Computed values

compound, symmetry, system, experimental value, functional, remark, result
Sn5C4Ge, Cm, "neutral Sn vacancy (site 5 of 5), 30-atom cell", -, r²SCAN, -, density of states within about 0.4 eV of the Fermi level 0.253 states/eV per atom
cubic ScN, -, "C_N, 1 in 16", -, GGA-PBE, -, lattice constant a 4.521 Å; mean distance from the doped site to its 6 nearest neighbours 2.277 Å; change in volume per atom 0.757 %
Pt2GeSi, Pm, -, -, GGA-PBEsol, -, mean distance from Pt to its 10 nearest neighbours 2.703 Å
TiSnS2Se2, C2/m, "sheet, 2 layers", -, PBE+D3(BJ), -, cleavage energy 0.38 J/m²
LiGaSeS, Cm, -, -, PBE+D3, -, volume 21.4 Å³ per atom
Ba2Zr6BCl17, I4/m, -, -, PET-OMat-S+D3(BJ) (machine-learned potential), -, energy of formation -2.21 eV per atom
rhombohedral Ge3Si4, "R3m, #160", "P_Si (site 3 of 8), 4.17% P", -, RPBE, doubtful, net spin moment of the cell 0.250 μB; largest spin moment on one atom 0.015 μB
L21 Zn2AuCu, -, -, -, RPBE, -, energy of formation -0.15 eV per atom
orthorhombic PbBa, "Cmcm, #63", -, formation enthalpy = -150 kJ/mol, PET-MAD-S 1.6 (machine-learned potential), -, energy of formation -0.81 eV per atom
monoclinic Nb3TaP4, "C2, #5", "neutral V_P (site 3 of 3), 32-atom cell", -, r²SCAN, -, mean outward shift of the defect site's first shell of neighbours 0.023 Å; largest shift of a host atom 0.048 Å
tetragonal Al3Zr, -, "(100) facet, 6.0 Å film", -, DFT-LDA, -, density of states within about 0.2 eV of the Fermi level 0.724 states/eV per atom
Cr2I2ClBr3, -, 2D sheet, -, GGA-PBE, doubtful, mean electron mass 3.95 electron masses
CoNi2Si6, P-3m1, -, -, LAK, -, density of states within about 0.4 eV of the Fermi level 0.165 states/eV per atom
In3Se2S, Cm, "sheet, 1 layer", -, rev-vdW-DF2, doubtful, electron affinity 4.79 eV
L11 CuNi, "R-3m, #166", "(11-20) facet, 7.4 Å film", -, BLYP, -, work function 3.98 eV
orthorhombic GaAl3Sc6N10, "Amm2, #38", -, -, GGA-PBE, -, volume 10.6 Å³ per atom